We ran N12 on Cu4Ag2Al9 (space group C2/m) (+1.5% uniaxial strain along [010]) and found that its mean density of states in a window of roughly ±0.4 eV centred on EF is 0.327 states/eV per atom, its strain energy is 1.138 meV atom⁻¹ and its uniaxial stress (tension positive) is 1.802 GPa. We ran DFT (r2SCAN) on Ir2HgGa (space group #221) and found that its mean density of states in a window of roughly ±0.4 eV centred on EF is 0.377 states/eV per atom. We ran DFT (PBEsol) on MnPd4Ag (space group #2) and found that its mean density of states in a window of roughly ±0.4 eV centred on EF is 0.817 states/eV per atom, its maximum zone-centre vibrational frequency of the computational cell is 218.3 cm-1 and its max. atomic spin moment ms is 3.928 μ_B. We ran DFT (PBEsol) on Sr6ZnAl (space group #47) and found that its mean density of states in a window of roughly ±0.4 eV centred on EF is 0.985 states/eV per atom. When MoMnAs (space group #215) (+1.5% uniaxial strain parallel to [110]) is calculated with DFT (PBEsol), the mean density of states in a window of roughly ±0.4 eV centred on EF is 0.475 states/eV per atom, the strain energy is 2.005 meV atom⁻¹ and the uniaxial stress (tension positive) is 2.864 GPa. We ran hybrid DFT (HSE06) on Ba4Mo2SO7 (space group C2/m) and found that its mean density of states in a window of roughly ±0.4 eV centred on EF is 0.259 states/eV per atom. We ran SCAN+rVV10 on ReW3S7Te (space group #156) (remark: doubtful) and found that its mean density of states in a window of roughly ±0.4 eV centred on EF is 0.265 states/eV per atom, its degree of spin polarisation around EF is 18.44 % and its max. atomic spin moment ms is 0.511 μ_B. We ran hybrid DFT (HSE06) on Sr2Ni4Mg3Zn3 (space group #191) and found that its mean density of states in a window of roughly ±0.4 eV centred on EF is 0.394 states/eV per atom. When Ba2CaCu2Tl2O8 (space group I4/mmm) is calculated with r2SCAN+rVV10, the mean density of states in a window of roughly ±0.4 eV centred on EF is 0.139 states/eV per atom. When Nb5In11 (space group P4mm) is calculated with DFT (PBEsol), the mean density of states in a window of roughly ±0.4 eV centred on EF is 0.546 states/eV per atom. When C10H8Cl2AgI2N2 (space group #2) (biaxially strained by -2.4% in the (001) plane) is calculated with DFT (LDA), the mean density of states in a window of roughly ±0.4 eV centred on EF is 0.111 states/eV per atom. When Sc4IrCu3 (space group P4/mmm) is calculated with hybrid DFT (HSE06), the mean density of states in a window of roughly ±0.4 eV centred on EF is 0.500 states/eV per atom. When TaNbZn4Tl2 (space group #123) (biaxially strained by +0.5% in the (110) plane) is calculated with DFT (PBEsol), the mean density of states in a window of roughly ±0.4 eV centred on EF is 0.314 states/eV per atom, the strain energy is 0.464 meV atom⁻¹ and the mean in-plane normal stress in the tension-positive convention is 1.183 GPa. When HfTa2W8 (space group #12) ([001] axis strained by +1.5%, remaining dimensions unchanged) is calculated with DFT (PBEsol), the mean density of states in a window of roughly ±0.4 eV centred on EF is 0.518 states/eV per atom, the strain energy is 4.497 meV atom⁻¹ and the uniaxial stress (tension positive) is 5.875 GPa. When ordered SnS1.2Te0.8 (space group #156) (biaxially strained by +1.6% in the (0001) plane, cell otherwise fixed) is calculated with TM, the mean density of states in a window of roughly ±0.4 eV centred on EF is 0.243 states/eV per atom. When NbSn4 (space group #121) (lattice parameters set to VSn4 values) is calculated with DFT (LDA), the mean density of states in a window of roughly ±0.4 eV centred on EF is 0.632 states/eV per atom. We ran DFT (r2SCAN) on Ir7Ge2Si2 (space group P3m1) and found that its mean density of states in a window of roughly ±0.4 eV centred on EF is 0.511 states/eV per atom. We ran r2SCAN+rVV10 on Hf4VS8Te2 (space group #156) and found that its mean density of states in a window of roughly ±0.4 eV centred on EF is 0.261 states/eV per atom, its degree of spin polarisation around EF is 40.47 % and its max. atomic spin moment ms is 1.500 μ_B. We ran r2SCAN+D3(BJ) on TiMo3Se5Te3 (space group #8) (biaxially strained by +1.5% in the (100) plane) and found that its mean density of states in a window of roughly ±0.4 eV centred on EF is 0.380 states/eV per atom, its strain energy is 4.600 meV atom⁻¹ and its mean in-plane normal stress in the tension-positive convention is 2.100 GPa. When TiNb2Mo9 (space group Immm) is calculated with DFT (r2SCAN), the mean density of states in a window of roughly ±0.4 eV centred on EF is 0.530 states/eV per atom. When Pt6Cu8SnPb (space group #2) (biaxially strained by -1.5% in the (001) plane, cell otherwise fixed) is calculated with DFT (PBEsol), the mean density of states in a window of roughly ±0.4 eV centred on EF is 0.341 states/eV per atom, the strain energy is 8.325 meV atom⁻¹ and the mean in-plane normal stress in the tension-positive convention is -6.597 GPa. We ran hybrid DFT (HSE06) on Ti2Ir2CoCuAl2 (space group P-4m2) (spins up-up-down) and found that its mean density of states in a window of roughly ±0.4 eV centred on EF is 0.404 states/eV per atom, its degree of spin polarisation around EF is 9.27 % and its max. atomic spin moment ms is 1.726 μ_B. When AgCu2GaS4 (space group #31) (lattice parameters set to AgCd2GaS4 values) is calculated with DFT (r2SCAN), the mean density of states in a window of roughly ±0.4 eV centred on EF is 0.882 states/eV per atom. We ran HSE12 on Sr3In2O4Te2 (space group #166) and found that its mean density of states in a window of roughly ±0.4 eV centred on EF is 0.189 states/eV per atom. We ran PBEsol+SOC on gupeiite (Fe3Si) (magnetic moments reversed on every other (110) plane) and found that its mean density of states in a window of roughly ±0.4 eV centred on EF is 1.170 states/eV per atom, its max. atomic spin moment ms is 2.601 μ_B, its magnitude of the largest atomic orbital magnetic moment is 0.050 μ_B and its energy relative to the ferromagnetically initialized state is 99.99 meV per Fe atom. Experiment gives Fe3Si (DO3, Fm-3m) an ordered moment of 2.2 μB (for Fe, Fe [B] site, 8 Fe neighbours). We ran hybrid DFT (HSE06) on Ti2Mn2Ir2GaSi (space group #21) (all spins aligned parallel) and found that its mean density of states in a window of roughly ±0.4 eV centred on EF is 0.228 states/eV per atom, its degree of spin polarisation around EF is -95.60 % and its max. atomic spin moment ms is 0.768 μ_B. When ordered Hf0.5Ti0.5Ag5 (space group #139) (+0.5% uniaxial strain parallel to [001]) is calculated with DFT (r2SCAN), the mean density of states in a window of roughly ±0.4 eV centred on EF is 0.550 states/eV per atom, the strain energy is 0.111 meV atom⁻¹ and the uniaxial stress (tension positive) is 0.262 GPa. We ran vdW-DF3-opt1 on ZrMoSi (space group Pnma) (-0.75% biaxial strain in the (001) plane) and found that its mean density of states in a window of roughly ±0.4 eV centred on EF is 0.483 states/eV per atom. We ran DFT (LDA) on spinel CuRh2S4 (remark: doubtful: the average over energy may be far from the value at the Fermi level itself, and can even change the other way) and found that its mean density of states in a window of roughly ±0.4 eV centred on EF is 0.493 states/eV per atom. We ran DFT (PBEsol) on polydymite (Ni3S4) (at a pressure of 8 GPa) and found that its mean density of states in a window of roughly ±0.4 eV centred on EF is 0.586 states/eV per atom. We ran DFT (r2SCAN) on Ta3NbFe4Co4Ga4 (space group P-43m) (-3% biaxial strain in the (111) plane) and found that its mean density of states in a window of roughly ±0.4 eV centred on EF is 0.455 states/eV per atom, its degree of spin polarisation around EF is 75.87 % and its max. atomic spin moment ms is 0.711 μ_B. When VMoF6 (space group #123) (P4/mmm-ordered, unlike-pair fraction 67%) is calculated with DFT (r2SCAN), the mean density of states in a window of roughly ±0.4 eV centred on EF is 0.430 states/eV per atom, the degree of spin polarisation around EF is 100 % and the max. atomic spin moment ms is 2.341 μ_B.